Calculated properties

[r²SCAN] Tc5RuSb (No. 123): atomic volume = 16.3 Å^3/atom
[GGA-PBEsol] Nb5Fe2Al13 (No. 87): atomic volume = 15.3 Å^3/atom
[r²SCAN] Zr21S8 (No. 87): atomic volume = 19.4 Å^3/atom
[r²SCAN] CaPdO3 (Cmcm): atomic volume = 11.2 Å^3/atom
[HSE] NaBiCuTaO6 (R3): atomic volume = 12.0 Å^3/atom
[r²SCAN] MgB4O7 (P6122): atomic volume = 7.7 Å^3/atom
[r2SCAN+U] CsTlFeCrVO5(PO4) (No. 12): atomic volume = 15.4 Å^3/atom
[HSE] Fe3GaO6 (No. 15): atomic volume = 10.8 Å^3/atom
[r²SCAN] TaMoCrC (No. 14): atomic volume = 12.5 Å^3/atom
[r²SCAN] Zr2Ti2VMn5Ni2 (No. 8): atomic volume = 15.1 Å^3/atom
[r²SCAN] Sc3B4C (Cm): atomic volume = 10.6 Å^3/atom
[r2SCAN+rVV10] Rh5As2 (No. 185): atomic volume = 14.1 Å^3/atom
[r2SCAN+rVV10] Al2GeSiTe6 (No. 162): atomic volume = 27.6 Å^3/atom
[r²SCAN] Fe5Si (No. 194): atomic volume = 11.9 Å^3/atom
[r2SCAN+rVV10] CoFeSe3 (No. 11): atomic volume = 19.3 Å^3/atom
[r²SCAN] V4BS8 (No. 216): atomic volume = 16.0 Å^3/atom